With TASK, we obtain for B on Si's site with added H near the interface of pseudomorphic Si0.75Ge0.25 on Si(001) (7.5 Å into the Si from interface 1) (remark: one site in one model; shallow levels aren't counted) a lowest-energy charge state over the entire Si$_{0.75}$Ge$_{0.25}$ bandgap of 0.00 e.
With HISS, we obtain for a Si dangling bond (backed by two Si and one Ge, a centre of the Pb family) with Sb in place of the Si near the interface of SiO$_{2}$ on Si$_{0.75}$Ge$_{0.25}$(001) pseudomorphic to Si (0.9 Å into the Si0.75Ge0.25 from interface 1) (remark: one site in one model; shallow levels aren't counted) a lowest-energy charge state over the entire Si$_{0.75}$Ge$_{0.25}$ bandgap of 0.00 e.